rev-vdW-DF2 predicts that adsorbed AsH₃ on bare Mo(110) (non-dissociative adsorption, θ = 0.89 nm⁻²) (remark: at best metastable, as a reacted form is lower in r2SCAN+rVV10) has a d_min(As_ads-Mo_surf) of 2.60 Å.